HSE gives Mg4ZnSe5 [R-3m, #166] a theoretical direct gap Eg,dir of 2.330 eV.
HSE gives Cr3Si-type V3As a lowest ω_opt(Γ) (< 0 if imaginary) of 139.5 cm^-1.
HSE gives PdPtSb [F-43m, #216] a cell volume per atom of 20 Å³ per atom.
r²SCAN gives CsKZn2P2 [P-3m1] a ΔHf of -0.6 eV atom⁻¹.
vdW-DF2 predicts that chalcopyrite ZnSnAs2 [I-42d] (-2.4% uniaxial strain along [001]) (remark: doubtful: differences from other cells or methods may come from unequal k-meshes, smearings or other settings; without LO-TO splitting) has a highest-frequency Γ mode without LO–TO splitting of 200 cm^-1.
GGA-PBEsol gives Ti3AsN2 [P63/mmc] an average DOS within approximately ±0.4 eV of the Fermi level of 0.513 states/eV per atom, a Hill shear modulus of 119.8 GPa, a Young's modulus E in the Hill approximation of 303.7 GPa, a single-crystal elastic constant C11 of 347.9 GPa, a single-crystal elastic constant C12 of 114.4 GPa and a single-crystal elastic constant C13 of 172.5 GPa.
MS-PBEl gives PtMgIn [F-43m, #216] an average DOS within approximately ±0.4 eV of the Fermi level of 0.427 states/eV per atom.
MACE-MPA-0 (machine-learned potential) predicts that Mg3Y2Mn [P4/mmm, #123] has a lowest ω_opt(Γ) (< 0 if imaginary) of 71.21 cm^-1.